First-principles data

## GaSbTe3 in Cc
PBE0 results
calculated minimum direct band gap: 1.755 eV

## GaAl2P3 in Cm, +4.5% uniaxial strain along [001]
PBE0@PBE results
calculated minimum direct band gap: 3.107 eV